{"formula": "gallium zinc oxide (amorphous, 5 Ga per 1 Zn)", "case": "Ga atom (bonded to 5 O; to 4 O without the defect; 2.91 Å from the defect) at interstitial H (charge +1; as a hydroxyl; nearest metals Ga at 2.3 Å, Ga at 2.8 Å, Ga at 2.9 Å, Zn at 2.9 Å and Ga at 3.1 Å)", "xc": "r2SCAN", "remark": "not checked against measurements; a learned potential made the glass; without the cell's charged background, about 0.2 eV higher per unit of positive charge; with the core hole its sign may differ", "initial-state contribution to the Ga 1s binding energy shift from the average over Ga atoms in the defect-free film [eV]": 0.14, "Ga 1s binding energy shift in the initial-state approximation, relative to the same atom without the defect [eV]": 0.12}